Simulation summary

We ran LDA (VWN) on germanium in R-3m (remark: doubtful: the k-mesh, or the interpolation on it, may be too coarse) and found that its density of states within about 0.4 eV of the Fermi level is 0.554 states/eV per atom.
When a neutral Si-on-In antisite in Rh2InSi in P4/mmm (32-atom cell) is calculated with AM05, the density of states within about 0.4 eV of the Fermi level is 0.363 states/eV per atom.